| Compound | Case | Functional | Remark | Result |
|---|---|---|---|---|
| (0001) surface of β-Si₃N₄ with 6.0 NH₂ nm⁻² and 6.0 NH nm⁻² | etch step (*N)2(*NH)Si(NH2) + HF(g) + HF(g) → (*N)2(*NH)SiF + HF(g) + NH3(g) (HF replacing NH2, with a second HF as the proton's relay), 1.50 nm² surface cell | r²SCAN+rVV10 | not checked against measurements; a proton is already shared or passed in the adsorbed state | E_coads of both molecules before reaction (negative if bound) -1.68 eV |
| a regular C-C bond with added Cl near the interface of SiO2 on the polar faces of 4H-SiC (model 4) | 1.1 Å into the 4H-SiC from interface 1, the Si face, (0001), of 4H-SiC against SiO2 | HSE06 | one site in one model; a metastable level; the passivant doesn't stay bonded at the defect; the defect moves or rebonds away from this site; this method missed its lab check | ε(+1/0) − E_VBM, 4H-SiC 1.38 eV |
| a shorted capacitor of wurtzite Al0.67Sc0.33N (0001) between Rh(111) electrodes | 8 cation planes thick, ordered alloy with zigzag chains of the rarer cation, fcc Rh strained to fit the film, abrupt single-domain model, polarized from bottom to top, with one N moved from the film's outermost layer into the electrode at the top interface, one per 83 Å², neutral cell, planes counted from the interface that the polarization points away from | r²SCAN+rVV10 | not checked against measurements | cation ⟨q_Bader⟩ in cation layer 7 2.22 e; cation ⟨q_Bader⟩ in cation layer 8 2.10 e |
| hydroxylated rutile SnO2(110), with 4.7 terminal OH and 4.7 bridging OH per nm² | ordered monolayer of the aminosilane C16H37NSi (O-H* + R-SiMe2(NMe2) → O-SiMe2R* + HNMe2, R = dodecyl), 2.33 × 10¹⁴ molecules/cm², 1 per cell | r²SCAN+rVV10 on rev-vdW-DF2 geometries | this kind of calculation missed its lab check; sensitive to the slab's thickness; such changes were mostly too negative | work function change upon coating (vacuum level shift, no band bending) -0.12 eV |